Calculated properties

| Compound | Symmetry | Theory | Mean density of states in a window of roughly ±0.4 eV centred on EF [states/eV per atom] |
|---|---|---|---|
| Ni5Pt3GeSi3 | No. 6 | OFR2 | 0.243 |